{"formula": "CaIn4MgNi2 (010)", "sg": "Amm2", "case": "10.5 Å thick film", "xc": "HSE06", "WF [eV]": 3.91}